Computed values

With HSE, we obtain for a sheet of CdSe a computed Eg of 1.22 eV. Calculations on Sn3GePb2 (Imm2) with GGA-PBE yield an electronic density of states near the Fermi level (within about 0.2 eV) of 0.199 states/eV per atom, a modulus of rigidity (Hill average) of 17.05 GPa and a Young's modulus (Voigt–Reuss–Hill average) of 43.49 GPa.